Simulation summary

formula; case; method; slab deformation energy [eV]; adsorbate distortion energy [eV]; interaction energy between the distorted adsorbate and distorted surface [eV]; ΔEc,nl on adsorption (nonlocal dispersion term) [eV]; adsorption-induced change in zero-point energy [eV]; ω_max of the adsorbate (harmonic) [cm^-1]
adsorbed H2 on clean GaAs(110); adsorbed without dissociation, 0.74/nm²; r2SCAN+rVV10; 0.00; 0.00; -0.08; -0.04; 0.05; 4326